First-principles data

[PBEsol] a-Si3N4 surface model with NH2 and NH terminations (areal densities of 4.3 and 4.3 nm⁻², respectively), band of the bend of NH bonded to two Si (the highest in wavenumber of 3 such; one mode per cell), cell area 1.2 nm² (remark: not checked against measurements; one small patch, and a learned potential made the glass): surface-normal component of the infrared intensity per cell = 1.6 km/mol
[ωB97M-V without VV10//ωB97X-D3(BJ)] gaseous IrO, name: iridium monoxide (remark: not checked against measurements; a ground state's spin is unsure): α_iso (static, electronic) = 6.28 Å^3